Simulation summary

crystal	system	functional	remark	result
clean Ru(0001) surface	reaction Ru(EtCp)(NC4H4) → C11H12NRu* + H* (by C-H scission; Ru(EtCp)(NC4H4) = (ethylcyclopentadienyl)(pyrrolyl)ruthenium), supercell area 1.01 nm², p$_{gas}$ = 10 Pa	transition-state theory on rev-vdW-DF2//r2SCAN+rVV10	this method missed its lab check on sticking probabilities; crowded by its periodic images; the adsorbed molecule has a nearly broken bond; with estimated vibrations	Arrhenius activation energy referenced to the adsorbed state at 250 °C 0.73 eV; log10 of the rate constant from the adsorbed state in s⁻¹ at 250 °C 6.3
methylated amorphous SiO2 (a model of SiOCH), with 2.8 Si-CH3 and 1.4 OH per nm²	reaction Ru(dmbd)(CO)3 → Ru(dmbd)(CO)2* + CO (Ru(dmbd)(CO)3 = tricarbonyl(2,3-dimethylbutadiene)ruthenium) at a full inhibitor layer of acetic acid (bound by AcOH + OH* → C2H3O2* + H2O; 0.7 per nm²), 1.45 nm² cell, gas at 10 Pa	transition-state theory on r2SCAN+rVV10	not checked against measurements; an unconfirmed saddle; one patch of a glass that a learned potential made; the slab may have a lower form; with estimated vibrations	Arrhenius activation energy referenced to the adsorbed state at 250 °C 1.62 eV; lg(A/s⁻¹) for the forward reaction of the adsorbed reactant, T = 250 °C 13.0; log10 of the rate constant from the adsorbed state in s⁻¹ at 250 °C -2.6; log k$_b$ (base 10, backward reaction, s⁻¹) at 250 °C 11.4; log10 of the reaction probability per impingement at T = 250 °C -16.4
amorphous Ta$_2$O$_5$ surface with an OH density of 4.7 nm⁻²	reaction O-H* + Mo(cht)(CO)3 → O-Mo(CO)3(cht·H)* (Mo(cht)(CO)3 = tricarbonyl(cycloheptatriene)molybdenum), supercell area 1.27 nm², p$_{gas}$ = 10 Pa	transition-state theory on rev-vdW-DF2//r2SCAN+rVV10	this method missed its lab check on sticking probabilities; one patch of a glass that a learned potential made; the saddle may be that of another motion; the slab has a lower form; with estimated vibrations	Arrhenius activation energy referenced to the adsorbed state at 250 °C 1.14 eV; log10 of the rate constant from the adsorbed state in s⁻¹ at 250 °C 1.8; log k$_b$ (base 10, backward reaction, s⁻¹) at 250 °C 6.0; log10(r$_{fwd}$ / s⁻¹) per site at 250 °C, reverse reaction neglected -2.1
bare WC(0001), ending in W	reaction H2 → H* + H*, 0.88 nm² cell, gas at 10 Pa	transition-state theory on rev-vdW-DF2//r2SCAN+rVV10	r2SCAN+rVV10 missed its lab check on barriers	Arrhenius activation energy referenced to the adsorbed state at 250 °C 0.12 eV; log10 of the rate constant from the adsorbed state in s⁻¹ at 250 °C 11.5; log k$_b$ (base 10, backward reaction, s⁻¹) at 250 °C -2.1; log10 of the reaction probability per impingement at T = 250 °C -0.1